Calculated properties

Sc3Ru2PdIn3 (space group P-62m), (10-10) surface, 6.6 Å film / r²SCAN / average nearest-neighbor distance 2.654 Å / film thickness t from the outermost nuclear positions 4.994 Å / shortest nearest-neighbor distance 2.536 Å
CaMg₃Zn (space group P2₁/m, No. 11), (010) surface, thickness t = 4.3 Å / r²SCAN / average nearest-neighbor distance 2.801 Å / film thickness t from the outermost nuclear positions 2.091 Å / shortest nearest-neighbor distance 2.721 Å
BaCu2P4 (space group Fddd), (010) surface, 10.0 Å film / r²SCAN / average nearest-neighbor distance 2.362 Å / film thickness t from the outermost nuclear positions 8.966 Å / shortest nearest-neighbor distance 2.188 Å
CoPd₂ (space group C2/m, No. 12), (001) surface, thickness t = 11.9 Å / GGA-PBEsol / average nearest-neighbor distance 2.509 Å / film thickness t from the outermost nuclear positions 10.16 Å / shortest nearest-neighbor distance 2.457 Å
1T-CS₂Ta₂ (space group P-3m1, No. 164), two-dimensional (2D) nanosheet, thickness of 2 layers / r2SCAN+D3(BJ) / average nearest-neighbor distance 2.328 Å / thickness between the outermost atoms 14.16 Å / avg. interlayer spacing 8.586 Å
AgAlScZn (space group F-43m, No. 216), (110) surface, thickness t = 9.1 Å / r²SCAN / average nearest-neighbor distance 2.764 Å / film thickness t from the outermost nuclear positions 7.571 Å / shortest nearest-neighbor distance 2.719 Å
IrPt, (001) film, about 8 Å thick, with Ni for the outermost Ir / GGA-PBEsol / average nearest-neighbor distance 2.588 Å / thickness between the outermost atoms 5.590 Å / distance from a substituted site to the nearest host atom in the film 2.558 Å
MnS₂ (space group P6₃mc, No. 186), two-dimensional (2D) nanosheet, thickness of 4 layers / rev-vdW-DF2 / average nearest-neighbor distance 2.319 Å / thickness between the outermost atoms 19.68 Å / avg. interlayer spacing 5.663 Å
MgTe₃Zn₂ (space group C222₁, No. 20), (110) surface, thickness t = 17.7 Å / HSE / average nearest-neighbor distance 2.657 Å / film thickness t from the outermost nuclear positions 16.95 Å / shortest nearest-neighbor distance 2.540 Å
Ba₂InMg₆ (space group C2/m, No. 12), (100) surface, thickness t = 15.9 Å / r²SCAN / average nearest-neighbor distance 3.106 Å / film thickness t from the outermost nuclear positions 14.30 Å / shortest nearest-neighbor distance 2.869 Å
CdI₄V (space group C2/m, No. 12), two-dimensional (2D) nanosheet, thickness of 2 layers / HSE06+D3 / average nearest-neighbor distance 2.889 Å / thickness between the outermost atoms 10.32 Å / avg. interlayer spacing 6.969 Å
Al₄CO₄ (space group Cmc2₁, No. 36), (010) surface, thickness t = 8.6 Å / r²SCAN / average nearest-neighbor distance 1.756 Å / film thickness t from the outermost nuclear positions 7.444 Å / shortest nearest-neighbor distance 1.696 Å
V2Ti2O7 (space group P-1), (010) surface, 15.0 Å film / HSE (remark: doubtful: the cell may not be fully relaxed) / average nearest-neighbor distance 1.836 Å / shortest nearest-neighbor distance 1.756 Å
YbAu3 (space group Pmmn), (001) surface, 10.4 Å film / GGA-PBEsol / average nearest-neighbor distance 2.872 Å / film thickness t from the outermost nuclear positions 8.584 Å / shortest nearest-neighbor distance 2.808 Å
ordered In₀.₄Al₀.₆P₀.₄As₀.₆ (space group C2, No. 5), (100) surface, thickness t = 13.6 Å / HSE / average nearest-neighbor distance 2.449 Å / film thickness t from the outermost nuclear positions 13.20 Å / shortest nearest-neighbor distance 2.348 Å
Hf2Ni4ZnIn (space group P-3m1), (10-10) surface, 7.2 Å film / r²SCAN / average nearest-neighbor distance 2.407 Å / film thickness t from the outermost nuclear positions 5.823 Å / shortest nearest-neighbor distance 2.289 Å
Sb₂ScY, (001)-oriented slab, parent-cubic {110} orientation, thickness of about 8 Å, with replacement of the outermost antimony by bismuth / GGA-PBEsol / average nearest-neighbor distance 2.959 Å / thickness between the outermost atoms 6.921 Å / distance from a substituted site to the nearest host atom in the film 3.057 Å
Au₄NiY₅ (space group P4/mmm, No. 123), (101) surface, thickness t = 3.4 Å / r²SCAN / average nearest-neighbor distance 2.703 Å / film thickness t from the outermost nuclear positions 2.688 Å / shortest nearest-neighbor distance 2.534 Å
SnSi3C2Ge2 (space group P3m1), (11-20) surface, 5.4 Å film / r²SCAN / average nearest-neighbor distance 2.056 Å / film thickness t from the outermost nuclear positions 4.712 Å / shortest nearest-neighbor distance 1.540 Å
AgIn (space group P6/mmm, No. 191), (10-10) surface, thickness t = 18.1 Å / r²SCAN / average nearest-neighbor distance 2.859 Å / film thickness t from the outermost nuclear positions 15.88 Å / shortest nearest-neighbor distance 2.825 Å
Ni2Cu7 (space group P-31m), (10-10) surface, 11.2 Å film / r²SCAN / average nearest-neighbor distance 2.444 Å / film thickness t from the outermost nuclear positions 9.937 Å / shortest nearest-neighbor distance 2.356 Å
Ag₈Rh (space group I4/mmm, No. 139), (001) surface, thickness t = 6.1 Å / r²SCAN / average nearest-neighbor distance 2.812 Å / film thickness t from the outermost nuclear positions 4.136 Å / shortest nearest-neighbor distance 2.803 Å
CoO₃Ti (space group R-3, No. 148), (0001) surface, thickness t = 9.2 Å / GGA-PBEsol / average nearest-neighbor distance 1.879 Å / film thickness t from the outermost nuclear positions 7.524 Å / shortest nearest-neighbor distance 1.823 Å
AlMn₂O₆, (10-10)-oriented slab, ca. 8 Å thick, in the ordered crystal's own setting, outermost Mn sites occupied by Cr / GGA-PBEsol / average nearest-neighbor distance 1.716 Å / thickness between the outermost atoms 8.047 Å / distance from a substituted site to the nearest host atom in the film 1.588 Å
Cu₃NiPt₂, (001)-oriented slab, ca. 11 Å thick, in the ordered crystal's own setting, outermost Cu sites occupied by Co / GGA-PBEsol / average nearest-neighbor distance 2.519 Å / thickness between the outermost atoms 9.045 Å / distance from a substituted site to the nearest host atom in the film 2.473 Å
Zr3NbC2N2 (space group R-3m), (11-20) surface, 4.8 Å film / r²SCAN / average nearest-neighbor distance 2.198 Å / film thickness t from the outermost nuclear positions 3.226 Å / shortest nearest-neighbor distance 2.140 Å
Al₂Co₃Mo₃ (space group R32, No. 155), (10-10) surface, thickness t = 8.0 Å / r²SCAN / average nearest-neighbor distance 2.398 Å / film thickness t from the outermost nuclear positions 6.505 Å / shortest nearest-neighbor distance 2.297 Å
Cu₃Ni₂Pt (space group R-3m, No. 166), (0001) surface, thickness t = 6.3 Å / r²SCAN / average nearest-neighbor distance 2.526 Å / film thickness t from the outermost nuclear positions 4.114 Å / shortest nearest-neighbor distance 2.524 Å
AgScZn₂ (space group F-43m, No. 216), (110) surface, thickness t = 4.5 Å / r²SCAN / average nearest-neighbor distance 2.727 Å / film thickness t from the outermost nuclear positions 2.915 Å / shortest nearest-neighbor distance 2.719 Å
CuInS2 (space group Pnma), (010) surface, 9.5 Å film / HSE / average nearest-neighbor distance 2.300 Å / film thickness t from the outermost nuclear positions 8.285 Å / shortest nearest-neighbor distance 2.179 Å
CuGe₆Y₂ (space group Amm2, No. 38), (010) surface, thickness t = 8.0 Å / GGA-PBEsol / average nearest-neighbor distance 2.538 Å / film thickness t from the outermost nuclear positions 6.671 Å / shortest nearest-neighbor distance 2.336 Å
Au₂RuY₃ (space group P4/mmm, No. 123), (110) surface, thickness t = 9.8 Å / r²SCAN / average nearest-neighbor distance 2.914 Å / film thickness t from the outermost nuclear positions 7.593 Å / shortest nearest-neighbor distance 2.758 Å